Calculated properties

Crystal  Symmetry  Case  Theory  Strain energy per atom [meV per atom]  Average in-plane stress (tensile positive) [GPa]
In3Al2AsSb4  No. 160  (0001) in-plane biaxial strain of -1.5%, no out-of-plane cell relaxation  BEEF-vdW  4.873  -1.628